| Formula | System | Functional | Remark | Surface-normal KE of CuF at 14.7 fs [eV] | Surface-normal KE of CuF at 29.21 fs [eV] | Surface-normal KE of CuF at 46.89 fs [eV] | Surface-normal KE of CuF at 64.09 fs [eV] | Surface-normal KE of CuF at 85.97 fs [eV] | Surface-normal KE of CuF at 112.09 fs [eV] |
|---|---|---|---|---|---|---|---|---|---|
| (111)-oriented copper with 9.1 × 10¹⁴ fluorine atoms/cm² added to its bare surface | recoil ejection of CuF from the surface, kick along the outward normal to the group CuF as a whole with ligands that it shared with its neighbours, which has 9 Cu-Cu, 1 Cu-F and 2 F-Cu bonds to the surface and whose Cu lies 1.33 Å below the highest atom, 0.66 nm² cell at 0 K, one trajectory after a recoil of 6.213 eV | r2SCAN molecular dynamics | may be off, as the trajectory didn't conserve energy well | 5.36 | 4.24 | 3.40 | 2.73 | 2.00 | 1.54 |